First-principles data

Crystal; Case; Theory; Remark; Result
gaseous ZrF4(NMe3); name: tetrafluoro(trimethylamine)zirconium; r2SCAN-D4//ωB97X-D3(BJ); "not checked against measurements; the ion is at best metastable; a dipole-bound anion wouldn't show in this basis"; adiabatic electron affinity (AEA) -0.13 eV
gaseous AlHMe2; name: hydridodimethylaluminium (DMAH); B2GP-PLYP-D3(BJ)//ωB97X-D3(BJ); "not checked against measurements; the ion is at best metastable"; "adiabatic electron affinity (AEA) -0.04 eV; VDE (anion) 0.64 eV"